Computed values

PBEsol + Kubo-Greenwood run on RuAl (Pm-3m), randomly placed P atoms on Al sites, 6.1 per 100 lattice sites, or 12% of the Al sites, atoms at rest, averaged over directions finished: residual resistivity ρ0 = 9.6 μΩ cm, residual electrical resistivity normalized by defect concentration = 1.6 μΩ cm per % of sites
LDA + Kubo-Greenwood on PBEsol geometries run on Cu (Fm3̄m), randomly distributed substitutional Mg on Cu sites, 5.8 per 100 lattice sites, atoms at rest, averaged over directions finished: residual resistivity ρ0 = 3.3 μΩ cm, residual electrical resistivity normalized by defect concentration = 0.57 μΩ cm per % of sites